Computed values

With HSE06, we obtain for Be,O-codoped wurtzite Al0.67Sc0.33N with 2.08% of the cation sites occupied by Be and 2.08% of the anion sites by O (zero pressure, one Al31Sc16BeN47O SQS) a static permittivity perpendicular to c (at fixed strain) of 9.19 and a static permittivity along c (at fixed strain) of 12.94.

Calculations on wurtzite GaN co-doped with Be (12.5% of cation sites) and Hf (12.5% of cation sites) (zero pressure, one Ga36Be6Hf6N48 SQS) with LDA (remark: not checked against measurements) yield a static permittivity perpendicular to c (at fixed strain) of 10.74 and a static permittivity along c (at fixed strain) of 14.09.

With LDA, we obtain for wurtzite GaN with Ca on 16.7% of the cation sites and Hf on 16.7% of the cation sites ((0001) film at 0% biaxial strain, one quasi-random Ga32Ca8Hf8N48 cell) (remark: not checked against measurements) a static permittivity perpendicular to c (at fixed strain) of 11.35 and a static permittivity along c (at fixed strain) of 13.69.

Calculations on wurtzite Al0.75Sc0.25N with Ca on 8.33% of the cation sites and Ti on 8.33% of the cation sites (stress-free, one quasi-random Al28Sc12Ti4Ca4N48 cell) with LDA yield a static permittivity perpendicular to c (at fixed strain) of 10.63 and a static permittivity along c (at fixed strain) of 15.14.

Calculations on wurtzite Al0.75Sc0.25N co-doped with Ca (8.33% of cation sites) and Zr (8.33% of cation sites) (zero pressure, one Al28Sc12Zr4Ca4N48 SQS) with HSE06 yield a static permittivity perpendicular to c (at fixed strain) of 9.87 and a static permittivity along c (at fixed strain) of 14.47.

With HSE06, we obtain for wurtzite GaN co-doped with Ca (4.17% of cation sites) and Ta (2.08% of cation sites) (zero pressure, one Ga45Ca2TaN48 SQS) (remark: not checked against measurements) a static permittivity perpendicular to c (at fixed strain) of 9.63 and a static permittivity along c (at fixed strain) of 10.81.

With HSE06, we obtain for wurtzite-structure Al0.75Sc0.25N with 12.5% cation-site occupancy by germanium and 4.17% charge-compensating metal-site vacancies (zero pressure, one Al28Sc12Ge6N48 SQS) a static permittivity perpendicular to c (at fixed strain) of 9.31 and a static permittivity along c (at fixed strain) of 14.68.

Calculations on wurtzite-structure AlN with 6.25% cation-site occupancy by hafnium and 2.08% charge-compensating metal-site vacancies ((0001) film, -3% biaxial strain, one Al44Hf3N48 SQS) with r2SCAN (remark: not checked against measurements) yield a static permittivity perpendicular to c (at fixed strain) of 7.98 and a static permittivity along c (at fixed strain) of 9.51.